When Ta on Hf's site in HfZrO4 (Pc) (polar orthorhombic phase, Hf and Zr in alternate (001) planes, charge 0, spin 1/2, about C1 symmetry, nucleus: Zr with 7 O at 2.04 to 2.26 Å, 3.46 Å from the atom with the most spin) is calculated with DD-PBE0 on HSE06 geometries (remark: not checked against measurements), the quadrupolar coupling constant of ⁹¹Zr is 18.5 MHz. When the complex formed by a nitrogen-for-oxygen substitution and a nitrogen-for-oxygen substitution in monoclinic ZrO₂ (charge -1, spin 1/2, on the O site with 4 Zr at a mean 2.21 Å and the O site with 4 Zr at a mean 2.21 Å, about Ci symmetry, nucleus: Zr with 6 O at 2.07 to 2.27 Å and 1 N at 2.27 Å, 2.27 Å from the atom with the most spin, mean of 2 alike) is calculated with PBEsol on HSE06 geometries (remark: this charge is never the stable one), the quadrupolar coupling constant of ⁹¹Zr is -19.3 MHz and the Voronoi spin population of the atom is 0.010 electrons.